crystal & space group & system & experiment & method & result \\
\hline
orthorhombic GaInP$_{2}$ & Pmn2$_{1}$ & (001) biaxial strain, ε = -2.25% & unstrained Ga0.5In0.5P (alloy, F-43m): band gap = 1.92 eV (298 K, totally disordered alloy, near 1:1 Ga:In) & DFT-PBEsol & calculated E$_{g}$ (direct) 0.772 eV \\
tetragonal NbVC$_{2}$ & P4/mmm & - & - & PET-MAD-S 1.6 (machine-learned potential) & B$_{0}$ 253 GPa \\
orthorhombic Ni$_{3}$Co$_{3}$Fe$_{2}$ & Pmmm & (001) biaxial strain, ε = +3% & - & DFT-PBE & density of electronic states g(E) within roughly 0.2 eV on either side of the Fermi level 0.827 states/eV per atom; degree of spin polarisation around E$_{F}$ -56.98 %; largest on-site spin moment 2.691 Bohr magnetons \\
NbTa3P4 & Pm & -1.2% uniaxial strain along [100] & - & DFT-PBE & density of electronic states g(E) within roughly 0.2 eV on either side of the Fermi level 0.372 states/eV per atom; total energy per atom referenced to zero strain 1.101 meV per atom; uniaxial stress (+ tensile, − compressive) -1.846 GPa \\
tetragonal Zr$_{2}$GeSiO$_{8}$ & I$\bar{4}$ & - & - & DFT-PBE & a-axis length 4.844 Å; c 10.66 Å; D$_{calc}$ 5.459 g/cm3; mean distance to the closest neighbouring atom 1.801 Å; shortest Zr–neighbor distance in the first coordination shell 2.122 Å; d$_{max}$ from Zr to its first coordination shell 2.340 Å \\
orthorhombic PbSiGe$_{6}$ & Amm2 & -0.8% axial strain in the [010] direction & - & DFT-PBE & volume per atom 25.5 Å³ per atom \\
monoclinic Ge$_{2}$BiSb$_{3}$Se$_{8}$ & Cm & - & - & DFT (LDA) & volume per atom 23.9 Å³ per atom \\
CuClBr & - & 2D sheet, same cell size and shape as NiClBr & - & DFT-PBEsol & magnetic moment 0.32 Bohr magnetons per atom \\